Computed values

## K4ZnBi2 in C222_1, Bi-site Sb (Sb(Bi)), 1 out of 8
HSE06 results
remark: doubtful: it includes the strain energy of another functional's geometry
substitution energy: -0.23 eV

## Ba2AgZn4Ge3 in P-4m2, Ag-site Mg (Mg(Ag)), 1 out of 4
r2SCAN results
lattice constant a: 4.506 Å
lattice constant c: 10.78 Å
mean distance from the doped site to its 4 nearest neighbours: 2.686 Å
change in volume per atom: 0.357 %

## AuO in P2_1/c, (110) surface plane, t_film = 14.0 Å
HSE06 results
calculated band gap: 0.49 eV

## V5Ru6Si in Cmmm
MACE-MPA-0 (machine-learned potential) results
lowest optical phonon at the zone centre (negative if imaginary): 81.02 cm⁻¹

## GeSiCSn in Pm
r2SCAN+SOC results
density of states within about 0.4 eV of the Fermi level: 0.135 states/eV per atom

## Mg2Zr2Ti in I4/mmm, (110) surface plane, t_film = 4.3 Å
LDA results
density of states within about 0.2 eV of the Fermi level: 1.246 states/eV per atom

## Ni2CuAl in R-3m, Ni-site Ag (Ag(Ni)) (next to 3 Al and 9 Ni), doped with 25% silver
r2SCAN results
lattice constant a: 2.670 Å
lattice constant c: 49.43 Å
mean distance from the doped site to its 12 nearest neighbours: 2.717 Å
change in volume per atom: 9.205 %

## Nb2Sn3S10 in C2/m, ultrathin sheet, 1-layer slab
vdW-DF-cx results
remark: doubtful: it includes the strain energy of another functional's geometry
energy of formation: -0.66 eV per atom

## MoNiP in P-62m
LDA results
density of states within about 0.4 eV of the Fermi level: 0.667 states/eV per atom

## SrRhZn in Pnma, (010) surface plane, t_film = 9.0 Å
PBEsol results
work function: 3.17 eV

## HfZrS3Se in C2/m, sheet, 3 layers
MACE-MPA-0+D3(BJ) (machine-learned potential) results
cleavage energy: 0.45 J/m²

## magnesium wolframate (MgWO4) in C2/c, ultrathin sheet, 2L
HSE06+D3 results
ionization potential: 9.56 eV